Computed values

Q: What does HISS give for a Si dangling bond (backed by three Si, a centre of the Pb family) near the interface of SiO2 on (110) silicon (model 2) (1.2 Å on the Si side of interface 1, E_F − E_VBM(Si) = 0, against free H2 molecules) (remark: one site in one model; not checked against measurements)?
A: The formation energy from the H-passivated site (charge +1) is 1.01 eV, the formation energy from the H-passivated site (charge 0) is 1.16 eV and the formation energy from the H-passivated site (charge -1) is 2.47 eV.

Q: What does HSE06 hybrid DFT give for a near-interface Si dangling bond with three Si back-bonds at HfSiO4/Si(001) (0.7 Å into the Si from interface 1, the upper (001) face of Si against HfSiO4, Fermi level at the VBM of Si, against H2 molecules) (remark: one site in one model; not checked against measurements)?
A: The formation energy from the H-passivated site (charge +1) is 1.04 eV, the formation energy from the H-passivated site (charge 0) is 1.15 eV and the formation energy from the H-passivated site (charge -1) is 2.08 eV.

Task: estimate the r2SCAN meta-GGA result for a near-interface C dangling bond with three Si back-bonds at SiO2 on both polar faces of 4H-SiC, in model 3 (0.9 Å into the 4H-SiC from interface 2, the C face, (000-1), of 4H-SiC against SiO2, Fermi level at the VBM of 4H-SiC, against H2 molecules) (remark: one site in one model; not checked against measurements).
Answer: formation energy from the H-passivated site (charge 0) 2.07 eV and formation energy from the H-passivated site (charge -1) 3.39 eV

Task: estimate the r2SCAN meta-GGA result for an As dangling bond (backed by one Al, one Ga and one In) near the interface of Al2O3 on As-terminated In0.5Ga0.5As(001) (0.8 Å into the In0.5Ga0.5As from interface 2, the lower As-terminated (001) face of In0.5Ga0.5As against Al2O3, Fermi level at the VBM of In0.5Ga0.5As, against H2 molecules) (remark: one site in one model; not checked against measurements).
Answer: formation energy from the H-passivated site (charge -1) 0.44 eV